Computed values

crystal, symmetry, case, measured, method, remark, result
MoAg(010), No. 11, t_film = 6.1 Å, -, r2SCAN+SOC, doubtful: it includes the strain energy of another functional's geometry, surface energy per unit area 2.04 J/m2
Al5InAs5P, No. 8, -, -, DFT-PBEsol, -, average distance between P and its 4 nearest neighbours 2.415 Å; average distance between As and its 4 nearest neighbours 2.485 Å
RuIrBr6, No. 162, "neutral iridium self-interstitial, relative to the pure elements, supercell of 24 atoms", -, vdW-DF-cx, doubtful: it includes the strain energy of another functional's geometry, E_form 3.37 eV
TiW3Al2C2, No. 156, "tantalum substitutional on tungsten (site 2 of 3), 1-in-12 replacement", -, MACE-MPA-0 (machine-learned potential), -, ΔE_sub -1.26 eV
C3Si2, No. 160, "neutral missing silicon atom (site 1 of 4), 40-atom host supercell, Si-rich regime", -, DFT-PBEsol, -, E_form 6.01 eV
TlGaSeTe, No. 160, "freestanding sheet, layer number N = 1", -, DFT-PBEsol, doubtful, work function Φ 4.58 eV
Cs5RbCl6, No. 164, -, -, MACE-MPA-0 (machine-learned potential), -, volume per atom 42.6 Å³/atom
ZnGePAs, R3m, -, -, WC, -, density of states within about 0.2 eV of the Fermi energy 0.231 states/eV per atom; Fermi velocity averaged over the Fermi surface 4.303 10⁵ m/s
B1 NaI(110), -, t_film = 6.8 Å, NaI (Fm-3m): electron affinity 1.5 eV, DFT-PBE, -, electron affinity (EA) 2.50 eV
TaNb2N3, P-6m2, "neutral N interstitial, 24-atom cell, from the pure elements", -, DFT-PBE, doubtful: it includes the strain energy of another functional's geometry, E_form 5.21 eV
MgZnO2(11-20), No. 156, t_film = 4.9 Å, -, PBE+D3(BJ), doubtful: it includes the strain energy of another functional's geometry, surface energy per unit area 1.41 J/m2
ZnGeN2, P3m1, "(11-20) surface, 8.0 Å film", bulk ZnGeN2 (Pna21): band gap 3.3 eV (approximate value), DFT-PBE, doubtful: the gap is so narrow that the bands may be crossed or inverted, "calculated direct gap E_g,dir 0.067 eV"
Cd2MgSeTe2, No. 156, -, -, DFT-PBEsol, -, volume per atom 31.4 Å³/atom
Al4P3As, Pm, -, -, GFN1-xTB (tight binding), -, "modulus of rigidity (Hill average) 35.34 GPa; Young's modulus (Voigt–Reuss–Hill average) 90.61 GPa; ν_VRH 0.282; theoretical Vickers hardness (H_v, empirical model) 5.337 GPa"
α-SnSe, Pnma, -, formation enthalpy -88.7 kJ/mol (298.15 K), optB86b-vdW, -, E_f -0.49 eV per atom
Ru, Fm-3m, "(001) surface, 7.5 Å film", Ru (P63/mmc): work function 5.52 eV ((001) face), DFT (LDA), -, work function Φ 5.28 eV
MgZn3O4, No. 215, -, -, DFT-PBE, -, lattice constant a 4.620 Å
Pd4Te7S, No. 146, -, -, DFT-PBE, -, density of states within about 0.4 eV of the Fermi energy 0.580 states/eV per atom
LaNiSi, I41md, "(110) surface, 5.8 Å film", -, DFT-PBEsol, doubtful: it includes the strain energy of another functional's geometry, surface energy per unit area 1.35 J/m2
In2PSb, No. 156, "neutral phosphorus-on-indium antisite defect (next to 1 P and 3 Sb), relative to the pure elements, supercell of 36 atoms", -, PET-OMat-S (machine-learned potential), -, E_form 1.15 eV
NaSr2O6Cl, No. 225, "neutral missing sodium atom, 40-atom host supercell", -, PBE+D3, doubtful: the result may have an error that comes from the set-up or the analysis, calculated largest spacing between adjacent energy levels near the Fermi level 1.359 eV
GaAl3O6, No. 148, -, -, DFT-PBEsol, -, volume per atom 9.4 Å³/atom
beta-HfNBr, -, "freestanding sheet, 2 monolayers", -, DFT (LDA), -, electron affinity (EA) 4.42 eV
BaSi6N8, No. 44, "carbon substitutional on nitrogen (site 1 of 3), 6.25% C substitution", -, HSE06@PBE, -, calculated largest spacing between adjacent energy levels near the Fermi level 1.893 eV; calculated highest occupied to lowest unoccupied eigenvalue gap 1.783 eV; net spin magnetisation per cell 1 Bohr magnetons; highest spin moment of any atom 0.212 Bohr magnetons